Calculated properties

Task: estimate the r²SCAN result for Hf9Mo4Fe (P63/mmc).
Answer: cell volume per atom 19.5 Å³/atom